crystal & system & functional & fraction of the mode's kinetic energy localized on the defect's O atom & kinetic energy distribution (KED) fraction for one germanium atom 1.76 Å from the defect's oxygen & kinetic energy distribution (KED) fraction for one germanium atom 1.80 Å from the defect's oxygen & fraction of the mode's kinetic energy localized on the defect's N atom & angle between ⟨111⟩ and the displacement of the defect O atom [deg] \\
\hline
diamond-cubic germanium & complex formed by substitutional N and an interstitial O atom, at the measured lattice, charge -1, C1 symmetry, local vibrational mode: the highest of 4, an asymmetric Ge-O-Ge stretch & r2SCAN & 0.90 & 0.05 & 0.03 & 0.02 & 3 \\